DFT results

PET-MAD-S 1.6 (machine-learned potential) gives ordered In$_3$P$_{0.5}$Sb$_{1.5}$Bi [Cm] (+2% uniaxial strain along [001]) a volume per atom of 35 Å3/atom.

HSE06 gives ordered PbS$_{0.4}$Se$_{0.4}$Te$_{0.2}$ [C2/m] a computed band gap E$_g$ of 0.8 eV.

r²SCAN+rVV10 gives CuY$_4$O$_7$ [C2/m] a volume per atom of 13 Å3/atom.

HSE06 gives Bi$_2$PbBa$_2$ [Ibam] a computed minimum direct band gap of 0.333 eV.

r2SCAN predicts that CsSnBiBr6 [P-31m] has a formation energy of -1.2 eV atom⁻¹.

MACE-MPA-0 (machine-learned potential) predicts that TmRbO$_2$ [R$\bar{3}$m] has a formation energy of -2.9 eV atom⁻¹.

LDA predicts that Ta2O5 [P-1] has an electron effective mass of 0.83 m₀.

r²SCAN+D3(BJ) gives SiI$_3$At [Pmn2$_1$] (at 4 GPa) a hole conductivity effective mass (directional harmonic mean) of 0.677 m₀.